Computed values

first reaction intermediate formed when H3PO4 breaks the Mo-O bond of MoO2(OH)-OMoO2OH (a model cluster for MoO3) in water, 4 further explicit waters, etchant at 1 mol/L, a path on which the metal first binds the new group; at this point: with the bond whole and a new group other than water on the metal; ωB97M-V/SMD//B3LYP-D4; Mo-O Wiberg bond order (bond to the leaving group) 0.65; IAO charge on the central Mo atom 1.88 e; leaving O atom charge (IAO) -0.79 e